Computed values

| compound | case | functional | remark | Maxwellian electron-impact ionization rate coefficient at Te = 2 eV [m³/s] | Maxwellian electron-impact ionization rate coefficient at Te = 3 eV [m³/s] | Maxwellian electron-impact ionization rate coefficient at Te = 5 eV [m³/s] | Maxwellian electron-impact ionization rate coefficient at Te = 10 eV [m³/s] |
|---|---|---|---|---|---|---|---|
| gaseous SnH2(PMe3) | name: dihydrido(trimethylphosphine)tin | binary-encounter-Bethe (BEB) theory on Hartree-Fock orbitals with an ωB97M-V threshold | not checked against measurements | 1.5e-15 | 8e-15 | 3.7e-14 | 1.5e-13 |
| gaseous GaMeI | name: iodo(methyl)gallium | binary-encounter-Bethe (BEB) theory on Hartree-Fock orbitals with an ωB97M-V threshold | not checked against measurements | 7.6e-16 | 4.8e-15 | 2.4e-14 | 1e-13 |